| Compound | Space group | Method | Remark | ΔE_f [eV atom⁻¹] |
|---|---|---|---|---|
| ZnTi2N | R-3m | OFR2 | doubtful: it includes the strain energy of another functional's geometry | -1.2 |
| Y5Ge2O12 | C2/m | BEEF-vdW | - | -3.0 |
| Pt5Eu | P6/mmm | PET-OMat-S (machine-learned potential) | - | -0.6 |
| CuFe4Hf5 | P4/mmm | PBEsol | - | -0.3 |
| ordered In0.125Ga0.875Se0.625S0.375 | P3m1 | r2SCAN+D3(BJ) | - | -0.7 |
| BiAlRu3Y | P-6m2 | PET-OMat-S (machine-learned potential) | - | -0.1 |
| In5Al3As4Sb4 | R3m | HSE06 | - | -0.3 |
| Ba5Sn | P4/mmm | HSE06 | doubtful: it includes the strain energy of another functional's geometry | -0.2 |